Simulation summary

With PBE0-D3(BJ), we obtain for gaseous Ga(mmp) (mmp: 1-methoxy-2-methyl-2-propoxo) a dipole moment of 3.04 D, a HOMO energy of -6.34 eV, a calculated HOMO-LUMO gap of 5.64 eV, a zero-point energy of 415.9 kJ/mol, a standard entropy at 298 K of 419 J/(mol K) and a harmonic wavenumber of the strongest infrared band of 1007 cm-1.